ωB97M-V//ωB97X-D3(BJ) gives the gas-phase reaction RhCl(OH)⁻ → Rh(OH)⁻ + Cl (remark: not checked against measurements; a ground state's spin is unsure; spin-contaminated) a ΔE_diss(0 K) of 5.12 eV. ωB97M-V//ωB97X-D3(BJ) predicts that the gas-phase reaction InCl2(PH3)⁻ → InCl(PH3)⁻ + Cl (remark: not checked against measurements) has a ΔE_diss(0 K) of 4.79 eV. ωB97M-V//ωB97X-D3(BJ) predicts that the gas-phase dissociation Cu(OEt)⁻ → Cu⁻ + OEt (remark: not checked against measurements; a structure keeps a stray imaginary mode) has a ΔE_diss(0 K) of 2.39 eV. ωB97M-V//ωB97X-D3(BJ) predicts that the gas-phase dissociation SiH2(py)⁻ → SiH(py)⁻ + H (py: pyridine) (remark: not checked against measurements; spin-contaminated) has a ΔE_diss(0 K) of 3.10 eV. ωB97M-V//ωB97X-D3(BJ) predicts that the gas-phase dissociation Fe(acac)2⁻ → Fe(acac)⁻ + acac (acac: acetylacetonato) (remark: not checked against measurements; spin-contaminated) has a ΔE_diss(0 K) of 4.34 eV. ωB97M-V//ωB97X-D3(BJ) predicts that the gas-phase dissociation Cu(acac)(SMe2)⁺ → Cu(SMe2) + acac⁺ (rearranged) (acac: acetylacetonato) (remark: not checked against measurements; the double hybrid and the other functionals disagree) has a ΔE_diss(0 K) of 5.74 eV. ωB97M-V//ωB97X-D3(BJ) predicts that the gas-phase dissociation ZnH(NHtBu)⁻ → Zn(NHtBu) + H⁻ (remark: not checked against measurements; the ion is at best metastable) has a ΔE_diss(0 K) of 2.44 eV. ωB97M-V//ωB97X-D3(BJ) gives CO elimination from gaseous Co(SiCl3)(CO)3⁺ yielding Co(SiCl3)(CO)2⁺ (remark: not checked against measurements; far from the other functionals; the double hybrid and the other functionals disagree) a ΔE_diss(0 K) of 0.93 eV. ωB97M-V//ωB97X-D3(BJ) gives CH2BrI⁻(g, loosely bound complex) → CH2I⁻(g) + Br(g) (remark: not checked against measurements) a ΔE_diss(0 K) of 2.70 eV. ωB97M-V//ωB97X-D3(BJ) predicts that the gas-phase dissociation BMe2(PH3)⁺ → BMe2 + PH3⁺ (remark: not checked against measurements) has a ΔE_diss(0 K) of 5.25 eV. ωB97M-V//ωB97X-D3(BJ) predicts that the reaction BHCl⁺(g) → BH⁺(g) + Cl(g) (remark: not checked against measurements) has a ΔE_diss(0 K) of 6.71 eV. ωB97M-V//ωB97X-D3(BJ) gives the gas-phase reaction ReF3⁻ → ReF2⁻ + F (remark: not checked against measurements) a ΔE_diss(0 K) of 4.62 eV. ωB97M-V//ωB97X-D3(BJ) predicts that the gas-phase dissociation SiI(OMe)3⁻ → Si(OMe)3 + I⁻ (remark: not checked against measurements; the ion is at best metastable) has a ΔE_diss(0 K) of 0.59 eV. ωB97M-V//ωB97X-D3(BJ) gives the reaction SnFCl⁺(g) → SnCl⁺(g) + F(g) (remark: not checked against measurements) a ΔE_diss(0 K) of 1.81 eV. ωB97M-V//ωB97X-D3(BJ) predicts that the gas-phase dissociation SnMe3(NMe2)⁻ → SnMe2(NMe2)⁻ + CH3 (remark: not checked against measurements; the ion is at best metastable) has a ΔE_diss(0 K) of 0.63 eV. ωB97M-V//ωB97X-D3(BJ) predicts that the gas-phase reaction AlH3(CO)⁻ → AlH2(CO)⁻ + H (remark: not checked against measurements) has a ΔE_diss(0 K) of 2.97 eV.